Simulation summary

## GaAlNP (space group No. 26)
RPBE+D3 results
calculated bandgap: 0.29 eV